Calculations on YMg7 [P-6m2] with r2SCAN yield a real part of the dielectric constant at a wavelength of 633 nm of -21 and an imaginary part of the dielectric function at 633 nm of 13.
Calculations on BaAu2GeSe4 [I222] with r²SCAN+rVV10 yield an electron band mass of 0.47 m0.
With r2SCAN, we obtain for Sc5RuAg4 intermetallic [P4/mmm] a maximum ρλ over the transport axes of 14.8 ×10⁻¹⁶ Ω m².
With r²SCAN+rVV10, we obtain for ZnTe [R-3m] a number of 3d electrons per zinc atom in filled states of 10, an occupied Zn 3d band center relative to the valence band maximum of -7.16 eV, a number of 5s electrons per tellurium atom in filled states of 1.9, an occupied Te 5s band center relative to the valence band maximum of -11.11 eV, a number of 5p electrons per tellurium atom in filled states of 4.9 and an occupied Te 5p band center relative to the valence band maximum of -2.49 eV.